{"formula": "Sr2ZnBiP", "sg": "P2_1/m", "xc": "r2SCAN+rVV10", "elastic modulus c44 [GPa]": 26.6, "elastic modulus c55 [GPa]": 13.4, "elastic modulus c66 [GPa]": 23.4, "elastic modulus c15 [GPa]": 7.1, "elastic modulus c25 [GPa]": -1.1, "elastic modulus c35 [GPa]": 0.7}